the reaction CH3C(CH2)CH3* → CH3C(CH)CH3* + H* on Si-terminated TaSi2(10-12) was studied in harmonic transition-state theory on optB88-vdW//rev-vdW-DF2 (remark: the same calculation in rev-vdW-DF2 missed its lab check on barriers), where its log10(k_f/s⁻¹) at 200 °C equals 6.2, its log10(k_f/s⁻¹) at 300 °C equals 7.4, its log10(k_f/s⁻¹) at 400 °C equals 8.3, its lg(k_rev/s⁻¹) at 300 °C, site-normalised, unit coverages equals 4.6 and its reactive sticking coefficient at 300 °C (log10) equals -3.0.

the PtSi(011) surface step from PtF6* + SiI3* to PtF5* + SiFI3* (terminating layer Si, crystal axes b < a < c) was studied in harmonic transition-state theory on r2SCAN+rVV10//rev-vdW-DF2 (remark: the same calculation in rev-vdW-DF2 missed its lab check on barriers; a pose with a barely broken bond is lower; no saddle, as the path falls straight to the products; further bonds break past the saddle), where its common logarithm of the rate constant of the forward reaction in s⁻¹ per site, at 200 °C and unit coverages equals 13.0, its common logarithm of the rate constant of the forward reaction in s⁻¹ per site, at 300 °C and unit coverages equals 13.1, its common logarithm of the rate constant of the forward reaction in s⁻¹ per site, at 400 °C and unit coverages equals 13.1 and its lg(k_rev/s⁻¹) at 300 °C, site-normalised, unit coverages equals 4.6.

the reaction MoH* + H* → Mo* + H2* on Mo/N-terminated β-Mo2N(001) was studied in harmonic transition-state theory on rev-vdW-DF2 (remark: this method missed its lab check on barriers; only an estimate, as no saddle converged), where its common logarithm of the rate constant of the forward reaction in s⁻¹ per site, at 200 °C and unit coverages equals 1.9, its common logarithm of the rate constant of the forward reaction in s⁻¹ per site, at 300 °C and unit coverages equals 3.9, its common logarithm of the rate constant of the forward reaction in s⁻¹ per site, at 400 °C and unit coverages equals 5.2 and its lg(k_rev/s⁻¹) at 300 °C, site-normalised, unit coverages equals 9.2.

Within harmonic transition-state theory on optB88-vdW//rev-vdW-DF2, the conversion of adsorbed Ru(CH2CHCHCH2) and adsorbed oxygen into adsorbed Ru(CH2CHCCH2) and adsorbed OH on Ru(10-15) (remark: the same calculation in rev-vdW-DF2 missed its lab check on barriers) is found to have a common logarithm of the rate constant of the forward reaction in s⁻¹ per site, at 200 °C and unit coverages of -7.9, a common logarithm of the rate constant of the forward reaction in s⁻¹ per site, at 300 °C and unit coverages of -4.3, a common logarithm of the rate constant of the forward reaction in s⁻¹ per site, at 400 °C and unit coverages of -1.7 and a lg(k_rev/s⁻¹) at 300 °C, site-normalised, unit coverages of 0.4.

Within harmonic transition-state theory on optB88-vdW//rev-vdW-DF2, CNH* dissociation into NH* and C* on Mo(110) (remark: the same calculation in rev-vdW-DF2 missed its lab check on barriers) is found to have a log10(k_f/s⁻¹) at 200 °C of 3.4, a log10(k_f/s⁻¹) at 300 °C of 5.1, a log10(k_f/s⁻¹) at 400 °C of 6.3 and a lg(k_rev/s⁻¹) at 300 °C, site-normalised, unit coverages of -4.6.

the reaction Sc(acac)3* → Sc(acac)2* + acac* on Al/Sc-terminated Al3Sc(111) (acac: acetylacetonate) was studied in harmonic transition-state theory on RPBE//rev-vdW-DF2 (remark: DFT didn't follow the whole path; the reactant is unbound in this method, so this means little), where its log10(k_f/s⁻¹) at 200 °C equals 10.4, its log10(k_f/s⁻¹) at 300 °C equals 10.9 and its log10(k_f/s⁻¹) at 400 °C equals 11.2.

Within harmonic transition-state theory on rev-vdW-DF2, the loss of one H atom from adsorbed C2H5 to the Al/Ir-terminated IrAl(110) surface, leaving CH3CH* and H* (remark: this method missed its lab check on barriers) is found to have a log10(k_f/s⁻¹) at 200 °C of 9.0, a log10(k_f/s⁻¹) at 300 °C of 9.6, a log10(k_f/s⁻¹) at 400 °C of 10.1 and a lg(k_rev/s⁻¹) at 300 °C, site-normalised, unit coverages of 7.7.

Within harmonic transition-state theory on rev-vdW-DF2, the reaction Pt(acac)* → Pt(CH3C(O)CHC(CH2)O)* + H* on Pt(111) (acac: acetylacetonate) (remark: this method missed its lab check on barriers) is found to have a log10(k_f/s⁻¹) at 200 °C of 4.6, a log10(k_f/s⁻¹) at 300 °C of 5.8, a log10(k_f/s⁻¹) at 400 °C of 6.6 and a lg(k_rev/s⁻¹) at 300 °C, site-normalised, unit coverages of 4.2.

Within harmonic transition-state theory on RPBE//rev-vdW-DF2, the reaction AlFI2* → AlFI* + I* on Al-terminated Al3Ta(110) is found to have a log10(k_f/s⁻¹) at 200 °C of 7.4, a log10(k_f/s⁻¹) at 300 °C of 8.3, a log10(k_f/s⁻¹) at 400 °C of 8.9, a lg(k_rev/s⁻¹) at 300 °C, site-normalised, unit coverages of 11.1 and a reactive sticking coefficient at 300 °C (log10) of 0.0.

Within harmonic transition-state theory on RPBE//rev-vdW-DF2, the reaction H2O* → OH* + H* on Si-terminated IrSi(011) (axes b < a < c) is found to have a log10(k_f/s⁻¹) at 200 °C of 10.8, a log10(k_f/s⁻¹) at 300 °C of 11.1, a log10(k_f/s⁻¹) at 400 °C of 11.3, a lg(k_rev/s⁻¹) at 300 °C, site-normalised, unit coverages of 2.7 and a reactive sticking coefficient at 300 °C (log10) of -2.1.

Within harmonic transition-state theory on optB88-vdW//rev-vdW-DF2, the reaction CH2CCHCCH2* → CH2CCHCCH* + H* on Al/Ni-terminated NiAl(110) (remark: the same calculation in rev-vdW-DF2 missed its lab check on barriers) is found to have a log10(k_f/s⁻¹) at 200 °C of 2.6, a log10(k_f/s⁻¹) at 300 °C of 4.4, a log10(k_f/s⁻¹) at 400 °C of 5.7 and a lg(k_rev/s⁻¹) at 300 °C, site-normalised, unit coverages of 6.6.

Within harmonic transition-state theory on optB88-vdW//rev-vdW-DF2, the surface reaction AlI2* + CuI* ⟶ AlI3* + Cu* on the Al-terminated (001) slab of θ-phase CuAl2 (remark: the same calculation in rev-vdW-DF2 missed its lab check on barriers; the saddle is only one stage's, and another may be higher; DFT didn't follow the whole path) is found to have a common logarithm of the rate constant of the forward reaction in s⁻¹ per site, at 200 °C and unit coverages of 6.7, a common logarithm of the rate constant of the forward reaction in s⁻¹ per site, at 300 °C and unit coverages of 7.7 and a common logarithm of the rate constant of the forward reaction in s⁻¹ per site, at 400 °C and unit coverages of 8.3.

Within harmonic transition-state theory on RPBE//rev-vdW-DF2, NHNH(a) → 2 NH(a) over Cu(111) is found to have a log10(k_f/s⁻¹) at 200 °C of 3.9, a log10(k_f/s⁻¹) at 300 °C of 5.5, a log10(k_f/s⁻¹) at 400 °C of 6.5, a lg(k_rev/s⁻¹) at 300 °C, site-normalised, unit coverages of -1.2 and a reactive sticking coefficient at 300 °C (log10) of -10.9.

Within harmonic transition-state theory on rev-vdW-DF2, the elementary step RhCl(CO)2* → RhCl(CO)* + CO* on Rh(111) at an Cl precoverage of 3.0 nm⁻² (cell cross-section 1.01 nm^2) (remark: this method missed its lab check on clean surfaces' barriers) is found to have a log10(k_f/s⁻¹) at 200 °C of 11.9, a log10(k_f/s⁻¹) at 300 °C of 12.1, a log10(k_f/s⁻¹) at 400 °C of 12.2, a lg(k_rev/s⁻¹) at 300 °C, site-normalised, unit coverages of 7.6 and a log10 of the unblocked reaction probability per gas-surface encounter at 300 °C (no blocking by the layer) of 0.0.

Within harmonic transition-state theory on RPBE//rev-vdW-DF2, C–O bond cleavage in chemisorbed CO, leaving C and O adatoms on Co(0001) is found to have a log10(k_f/s⁻¹) at 200 °C of -15.5, a log10(k_f/s⁻¹) at 300 °C of -10.7, a log10(k_f/s⁻¹) at 400 °C of -7.3, a lg(k_rev/s⁻¹) at 300 °C, site-normalised, unit coverages of -1.0 and a reactive sticking coefficient at 300 °C (log10) of -16.0.

Within harmonic transition-state theory on rev-vdW-DF2, the surface reaction CH3NH* → CH2NH* + H* on the Ni-terminated δ-Ni2Si(100) surface (axes b < a < c) (remark: this method missed its lab check on barriers) is found to have a log10(k_f/s⁻¹) at 200 °C of 4.3, a log10(k_f/s⁻¹) at 300 °C of 5.8, a log10(k_f/s⁻¹) at 400 °C of 6.9 and a lg(k_rev/s⁻¹) at 300 °C, site-normalised, unit coverages of 9.4.

the reaction Al(N(CH3)2)2Br* → Al(N(CH3)2)2* + Br* on Al-terminated Al3Ti(110) was studied in harmonic transition-state theory on rev-vdW-DF2 (remark: this method missed its lab check on barriers), where its log10(k_f/s⁻¹) at 200 °C equals 9.5, its log10(k_f/s⁻¹) at 300 °C equals 10.1, its log10(k_f/s⁻¹) at 400 °C equals 10.5, its lg(k_rev/s⁻¹) at 300 °C, site-normalised, unit coverages equals 11.2 and its reactive sticking coefficient at 300 °C (log10) equals 0.0.

the conversion of adsorbed CH3CN and adsorbed oxygen into adsorbed CH2CN and adsorbed OH on W(110) was studied in harmonic transition-state theory on rev-vdW-DF2 (remark: this method missed its lab check on barriers), where its common logarithm of the rate constant of the forward reaction in s⁻¹ per site, at 200 °C and unit coverages equals -5.8, its common logarithm of the rate constant of the forward reaction in s⁻¹ per site, at 300 °C and unit coverages equals -2.5, its common logarithm of the rate constant of the forward reaction in s⁻¹ per site, at 400 °C and unit coverages equals -0.3 and its lg(k_rev/s⁻¹) at 300 °C, site-normalised, unit coverages equals 11.1.

the elementary step SiH2F* + * → SiHF* + H* on tetragonal WSi2(112) with Si termination was studied in harmonic transition-state theory on rev-vdW-DF2 (remark: this method missed its lab check on barriers), where its log10(k_f/s⁻¹) at 200 °C equals 7.0, its log10(k_f/s⁻¹) at 300 °C equals 7.8 and its log10(k_f/s⁻¹) at 400 °C equals 8.4.

Within harmonic transition-state theory on RPBE//rev-vdW-DF2, SiCl3CH3* dissociation to SiCl2CH3* + Cl* over Si-terminated HfSi(210) (lattice constants b < c < a) (remark: the reactant is unbound in this method, so this means little) is found to have a log10(k_f/s⁻¹) at 200 °C of 7.7, a log10(k_f/s⁻¹) at 300 °C of 8.5 and a log10(k_f/s⁻¹) at 400 °C of 9.1.

Within harmonic transition-state theory on optB88-vdW//rev-vdW-DF2, AlH(acac)(ads) → AlH(ads) + acac(ads) on Ni(111) (acac: acetylacetonate) (remark: the same calculation in rev-vdW-DF2 missed its lab check on barriers; only an estimate, as no saddle converged; further bonds break past the saddle) is found to have a log10(k_f/s⁻¹) at 200 °C of -11.5, a log10(k_f/s⁻¹) at 300 °C of -7.4, a log10(k_f/s⁻¹) at 400 °C of -4.5 and a lg(k_rev/s⁻¹) at 300 °C, site-normalised, unit coverages of 6.8.

Within harmonic transition-state theory on RPBE//rev-vdW-DF2, the reaction SiF3* → SiF2* + F* on Si/Ti-terminated C54-TiSi2(131) (axes a < b < c) is found to have a log10(k_f/s⁻¹) at 200 °C of 11.8, a log10(k_f/s⁻¹) at 300 °C of 12.0, a log10(k_f/s⁻¹) at 400 °C of 12.1 and a lg(k_rev/s⁻¹) at 300 °C, site-normalised, unit coverages of 6.5.

Within harmonic transition-state theory on rev-vdW-DF2, the reaction Ru(cyclo[CCHCHCHCHCH])* → Ru* + cyclo[CCHCHCHCHCH]* on Al-terminated RuAl(100) (remark: this method missed its lab check on barriers; only an estimate, as no saddle converged) is found to have a log10(k_f/s⁻¹) at 200 °C of 3.4, a log10(k_f/s⁻¹) at 300 °C of 5.2, a log10(k_f/s⁻¹) at 400 °C of 6.4 and a lg(k_rev/s⁻¹) at 300 °C, site-normalised, unit coverages of 11.4.

Within harmonic transition-state theory on RPBE//rev-vdW-DF2, the reaction cyclo[CH(SiCl2)CHCHCHCH]* → cyclo[CH(SiCl)CHCHCHCH]* + Cl* on Si-terminated ZrSi2(021) (axes c < a < b) is found to have a log10(k_f/s⁻¹) at 200 °C of 8.4, a log10(k_f/s⁻¹) at 300 °C of 9.4, a log10(k_f/s⁻¹) at 400 °C of 10.1 and a lg(k_rev/s⁻¹) at 300 °C, site-normalised, unit coverages of 4.5.

the loss of one H atom from adsorbed CoH(PF3)4 to the Co/Si-terminated CoSi(100) surface, leaving Co(PF3)4* and H* was studied in harmonic transition-state theory on r2SCAN+rVV10//rev-vdW-DF2 (remark: the same calculation in rev-vdW-DF2 missed its lab check on barriers; no saddle was found on the path; the slab's lower magnetic state isn't used), where its log10(k_f/s⁻¹) at 200 °C equals 9.7, its log10(k_f/s⁻¹) at 300 °C equals 10.4, its log10(k_f/s⁻¹) at 400 °C equals 10.9, its lg(k_rev/s⁻¹) at 300 °C, site-normalised, unit coverages equals 9.3 and its reactive sticking coefficient at 300 °C (log10) equals -0.3.

the reaction NH* → H* + N* on Si-terminated NbSi2(10-12) was studied in harmonic transition-state theory on rev-vdW-DF2 (remark: this method missed its lab check on barriers; the surface itself rearranges), where its log10(k_f/s⁻¹) at 200 °C equals -0.2, its log10(k_f/s⁻¹) at 300 °C equals 2.1, its log10(k_f/s⁻¹) at 400 °C equals 3.8 and its lg(k_rev/s⁻¹) at 300 °C, site-normalised, unit coverages equals 2.7.

Within harmonic transition-state theory on rev-vdW-DF2, the conversion of adsorbed Ir(CH2CHCH2)(CO)3 and adsorbed oxygen into adsorbed Ir(CH2CHCH)(CO)3 and adsorbed OH on Ir(111) (remark: this method missed its lab check on barriers; a bond is so stretched that an adsorbate may be little more than its pieces; a ligand is bound by another atom than usual) is found to have a common logarithm of the rate constant of the forward reaction in s⁻¹ per site, at 200 °C and unit coverages of -0.4, a common logarithm of the rate constant of the forward reaction in s⁻¹ per site, at 300 °C and unit coverages of 1.8 and a common logarithm of the rate constant of the forward reaction in s⁻¹ per site, at 400 °C and unit coverages of 3.4.

the loss of one H atom from adsorbed CH2CC to the Ni/Si-terminated NiSi(111) surface, leaving CHCC* and H* was studied in harmonic transition-state theory on optB88-vdW//rev-vdW-DF2 (remark: the same calculation in rev-vdW-DF2 missed its lab check on barriers), where its log10(k_f/s⁻¹) at 200 °C equals 5.0, its log10(k_f/s⁻¹) at 300 °C equals 6.4, its log10(k_f/s⁻¹) at 400 °C equals 7.4 and its lg(k_rev/s⁻¹) at 300 °C, site-normalised, unit coverages equals 3.1.

SiH2CH2CHCH2* dissociation into CH2CHCH2* and SiH2* on the Co/Si-terminated CoSi2(110) surface was studied in harmonic transition-state theory on rev-vdW-DF2 (remark: this method missed its lab check on barriers; the barrier may be too low, as DFT didn't follow the whole path; a much lower path may exist), where its log10(k_f/s⁻¹) at 200 °C equals 2.8, its log10(k_f/s⁻¹) at 300 °C equals 4.9, its log10(k_f/s⁻¹) at 400 °C equals 6.3 and its lg(k_rev/s⁻¹) at 300 °C, site-normalised, unit coverages equals 7.1.

Within harmonic transition-state theory on r2SCAN+rVV10//rev-vdW-DF2, H–Si bond cleavage in adsorbed SiH, leaving H* and Si*, on tetragonal MoSi2(112) with Si termination (remark: the same calculation in rev-vdW-DF2 missed its lab check on barriers; the surface itself rearranges; the saddle is mainly another motion than the bond's breaking) is found to have a log10(k_f/s⁻¹) at 200 °C of 7.9, a log10(k_f/s⁻¹) at 300 °C of 8.8 and a log10(k_f/s⁻¹) at 400 °C of 9.5.

the reaction TaCp(NH)(CO)* → TaCp(CO)* + NH* on N-terminated ε-TaN(10-11) was studied in harmonic transition-state theory on rev-vdW-DF2 (remark: this method missed its lab check on barriers; the saddle has no imaginary mode on a rigid slab; the barrier may be too low, as DFT didn't follow the whole path), where its log10(k_f/s⁻¹) at 200 °C equals 9.1, its log10(k_f/s⁻¹) at 300 °C equals 9.7, its log10(k_f/s⁻¹) at 400 °C equals 10.2 and its lg(k_rev/s⁻¹) at 300 °C, site-normalised, unit coverages equals 4.3.

the CHNH* → CH* + NH* reaction on aluminum-terminated γ-TiAl(110) was studied in harmonic transition-state theory on rev-vdW-DF2 (remark: this method missed its lab check on barriers), where its log10(k_f/s⁻¹) at 200 °C equals 9.7, its log10(k_f/s⁻¹) at 300 °C equals 10.4, its log10(k_f/s⁻¹) at 400 °C equals 10.8 and its lg(k_rev/s⁻¹) at 300 °C, site-normalised, unit coverages equals -2.3.